Compound, Symmetry, Case, Method, ΔE_sub [eV]
cristobalite-type GeO₂, No. 92, "Al_Ge, 1 in 8", PET-OMat-S+D3(BJ) (machine-learned potential), -0.97
NbMoPt₄Si₆, No. 6, "Zn_Pt (site 3 of 4), 1 in 8", PET-OMat-S (machine-learned potential), 1.67